Compound, Case, Method, Remark, "Hf 4f7/2 binding energy (referenced to the vacuum level of the adsorbate-free surface, calibrated to one measured line) [eV]"
amorphous HfO2 with 6.7 OH per nm², "surface Hf atom (bonded to 6 O, and to I of the adsorbate; 3.1 Å below the adsorbate-free surface's top heavy atom) beside intact adsorbed SiI4, coverage 0.84 per nm²", HSE06 ΔSCF on r2SCAN+rVV10 geometries, "its lab check passed, but had no case like this; one small patch, and a learned potential made the glass; its calibration, in a metal, may not carry over; at best metastable, as a reacted form is lower; less sure for a transition metal in a compound", 20.94